Computed values

When molecular O2 at an interstitial site in a-InGaZnO4 (at a site beside a void where it rests at charge 0 as a triplet O2 molecule, with O bonded to no metal, and O bonded to no metal) is calculated with r2SCAN (remark: a learned potential made the glass; not checked against measurements, and a related check on crystals missed; one site in one model; includes a lasting rearrangement of the glass), the effective U of the defect is 0.02 eV.